First-principles data

| Formula | System | Theory | Remark | Initial-state part of the Ge 3d5/2 shift (relative to the substrate's own line) [eV] |
|---|---|---|---|---|
| pristine p(2×2)-reconstructed Ge(100) with buckled dimers | surface Ge atom (bonded to 3 Ge, and to W of the adsorbate; 0.4 Å below the adsorbate-free surface's top heavy atom; one of 2 alike) beside the adsorbed product of the step WF5* → WF4* + F* (earlier: WF6 dissociates at its bond to F), adsorption density 0.78 nm⁻² | r²SCAN ΔSCF on r²SCAN+rVV10 geometries | its lab check passed, but had no case like this; a 3p hole stands in for the 3d one; the product may have lower forms | -0.24 |